Computed values

1. HoO4Sb (P-1), (1 0 2) surface: r2SCAN surface energy 1.3 J/m²
2. AlNb6Sb (Pm-3), (2 1 0) surface: r2SCAN surface energy 2.1 J/m²
3. BeTe (F-43m), (1 1 0) surface: r2SCAN+rVV10 surface energy 0.6 J/m²
4. layered perovskite Sr2MoO4 (I4/mmm), (110) surface: PBEsol surface energy 1.2 J/m²